DFT results

crystal  case  theory  remark  shortest N–P interatomic distance [Å]  distance between N and its 2 nearest In neighbours [Å]
InP  interstitial N, electrically neutral, paramagnetic with 1 unpaired e⁻  HSE06  from a small supercell, whose images affect the defect strongly  1.61  2.16